Calculated properties

Compound & Symmetry & Case & Theory & Remark & Result \\
\hline
Cu1 O1 & No. 131 & biaxial ε$_∥$ = +1.6%, (001) plane & DFT-r2SCAN & - & DOS within ~0.2 eV of E$_F$ 0.530 states/eV per atom; average Fermi velocity 3.109 10⁵ m/s; energy difference ΔE with respect to the unstrained lattice 3.139 meV/atom; ⟨σ$_∥$⟩ (tension positive) 3.156 GPa \\
Au1 In3 & No. 139 & - & PW91 & - & DOS within ~0.2 eV of E$_F$ 0.446 states/eV per atom; average Fermi velocity 12.83 10⁵ m/s \\
Cu3 Pt2 & No. 166 & - & PET-OMat-S (machine-learned potential) & without LO-TO splitting & highest Γ-point phonon frequency 247 cm⁻¹ \\
Ba3 Bi2 O6 & No. 139 & constrained to the Ba$_3$In$_2$O$_6$ lattice & MACE-MPA-0 (machine-learned potential) & - & C$_{44}$ 29.97 GPa; Poisson's ratio (Voigt–Reuss–Hill average) 0.305; aggregate compressional wave velocity V$_P$ 4.607 km s⁻¹; polycrystalline transverse sound velocity 2.438 km s⁻¹; Debye temperature Θ$_D$ from the average sound velocity 309.0 K \\